First-principles data

1. Mg$_{3}$Zr$_{2}$ in R$\bar{3}$m: HSE06 hybrid DFT (remark: doubtful: it includes the strain energy of another functional's geometry) energy of formation 0.03 eV/atom
2. HfNb$_{2}$Ta$_{2}$(11$\bar{2}$0) slab in R$\bar{3}$m, 11.7 Å film: BEEF-vdW (remark: doubtful: it includes the strain energy of another functional's geometry) surface energy 2.22 J/m2
3. CaCuP2 in Cmcm, (001) surface, 12.8 Å film: MACE-MPA-0 (machine-learned potential) (remark: doubtful: the cells may differ in a second way, such as a distortion that only some of them made, so their differences needn't come from the stated change) surface energy 0.30 J/m2
4. Hf$_{2}$S$_{8}$SnV in P2/m: r2SCAN meta-GGA (remark: doubtful: the gap is so narrow that the bands may be crossed or inverted) calculated band gap 0.08 eV
5. CoCu$_{3}$S$_{4}$Y$_{8}$ in Cm: r2SCAN meta-GGA mean distance from Cu to its 2 nearest neighbours 2.579 Å, mean distance from Co to its 2 nearest neighbours 2.552 Å
6. In8As3Sb5 in Cm, S substituting for As (site 2 of 3), 1 in 9: r²SCAN+D3(BJ)-ATM (remark: doubtful) substitution energy -0.24 eV
7. BaGdO3 in R-3c: HSE12s calculated band gap 0.00 eV
8. Hf$_{2}$S$_{9}$SeSn$_{3}$ in Cm: PET-MAD-S 1.6+D3(BJ) (machine-learned potential) shear modulus (Hill average) 21.58 GPa, Young's modulus (Hill average) 53.93 GPa, Poisson's ratio (Hill average) 0.250
9. beta-CsBiS2 in P21/c, (001) surface, 3.6 Å film: r2SCAN meta-GGA electron affinity 2.10 eV
10. CrGeV$_{6}$ in Pm$\bar{3}$, neutral antisite Ge on the Cr sublattice, 32-atom cell: v2-sregTM density of states within about 0.4 eV of the Fermi level 0.974 states/eV per atom
11. BaBiHgNa in F$\bar{4}$3m: HSE06 hybrid DFT calculated smallest direct gap 1.076 eV
12. AsGaInSb(110) slab in P4mm, 8.1 Å film: DFT-LDA density of states within about 0.2 eV of the Fermi level 0.194 states/eV per atom